monoclinic gold aluminum sulfide (AuAlS₂) [#15] was studied in r2SCAN meta-GGA, where its shortest distance from Al to its first shell of neighbours equals 2.370 Å and its longest distance from Al to its first shell of neighbours equals 2.490 Å.
In2Al2N3As [Pm] was studied in r2SCAN meta-GGA, where its shortest distance from Al to its first shell of neighbours equals 1.905 Å and its longest distance from Al to its first shell of neighbours equals 1.968 Å.
monoclinic ordered Sc₀.₃₇₅In₀.₃₇₅Al₀.₂₅N [#10] was studied in r2SCAN meta-GGA, where its shortest distance from Al to its first shell of neighbours equals 2.108 Å and its longest distance from Al to its first shell of neighbours equals 2.187 Å.
Within r2SCAN meta-GGA, monoclinic GaAlInB₂N₅ [#8] is found to have a shortest distance from Al to its first shell of neighbours of 1.859 Å and a longest distance from Al to its first shell of neighbours of 1.908 Å.
Within r2SCAN meta-GGA, In3AlNP3 [Cm] is found to have a shortest distance from Al to its first shell of neighbours of 2.127 Å and a longest distance from Al to its first shell of neighbours of 2.467 Å.
Within r2SCAN+rVV10, monoclinic AlBN₂ [#6] is found to have a shortest distance from Al to its first shell of neighbours of 1.768 Å and a longest distance from Al to its first shell of neighbours of 1.972 Å.
monoclinic yttrium scandium aluminum nitride (YScAl₂N₄) [#12] was studied in r2SCAN meta-GGA, where its shortest distance from Al to its first shell of neighbours equals 2.052 Å and its longest distance from Al to its first shell of neighbours equals 2.349 Å.